Calculated properties

| crystal | symmetry | case | method | remark | result |
|---|---|---|---|---|---|
| MnFe₆Ga | P6̄m2, #187 | - | WC | doubtful | mean density of states in a window of roughly ±0.4 eV centred on EF 1.024 states/eV per atom; spin polarization P close to the Fermi level 1.10 %; largest local magnetic moment (spin contribution) 2.447 μB |
| TaPt₂Ni | F222, #22 | - | r2SCAN meta-GGA | - | mean density of states in a window of roughly ±0.4 eV centred on EF 0.436 states/eV per atom |
| ScPt₆Al | P4/mmm, #123 | - | HSE06 hybrid DFT | - | mean density of states in a window of roughly ±0.4 eV centred on EF 0.457 states/eV per atom |
| ScCu₄In | F4̄3m, #216 | zinc-on-copper substitution (Zn_Cu), 1 out of 16 | HSE06 hybrid DFT | - | mean density of states in a window of roughly ±0.4 eV centred on EF 0.258 states/eV per atom |
| Ba₃Mg₂Al₇ | C2/m, #12 | neutral interstitial hydrogen (Hᵢ), 36-atom host supercell | HSE06 hybrid DFT | - | mean density of states in a window of roughly ±0.4 eV centred on EF 0.371 states/eV per atom |
| Sn₃Ge₈Si₃ | Cm, #8 | aluminum-on-germanium substitution (Al_Ge) (site 5 of 8), 1 out of 16 | DFT-LDA | - | mean density of states in a window of roughly ±0.4 eV centred on EF 0.135 states/eV per atom |
| CSi₇ | P4̄m2, #115 | neutral missing silicon atom (v_Si) (site 1 of 4), 32-atom host supercell | GFN1-xTB (tight binding) | - | mean density of states in a window of roughly ±0.4 eV centred on EF 0.290 states/eV per atom |
| TiMo₃S₅Se₃ | Cm, #8 | neutral sulfur on the molybdenum site (S_Mo) (site 2 of 3), 24-atom host supercell | vdW-DF3-opt1 | - | mean density of states in a window of roughly ±0.4 eV centred on EF 0.417 states/eV per atom |
| Ti₃Cu₄Ge₂ | P31m, #157 | - | HISS | - | mean density of states in a window of roughly ±0.4 eV centred on EF 0.338 states/eV per atom |
| PdAu₆ | P4/mmm, #123 | - | DFT (PBEsol) | - | mean density of states in a window of roughly ±0.4 eV centred on EF 0.292 states/eV per atom |
| Rh₃Co₄ | R3m, #160 | ruthenium-on-cobalt substitution (Ru_Co) (site 3 of 4), dopant: Ru, 25% | r2SCAN meta-GGA | - | mean density of states in a window of roughly ±0.4 eV centred on EF 1.155 states/eV per atom; spin polarization P close to the Fermi level -23.15 %; largest local magnetic moment (spin contribution) 2.187 μB |
| ZrPt₅Zn₄ | P4/mmm, #123 | neutral missing platinum atom (v_Pt) (site 2 of 3), 40-atom host supercell | GAM | - | mean density of states in a window of roughly ±0.4 eV centred on EF 0.373 states/eV per atom |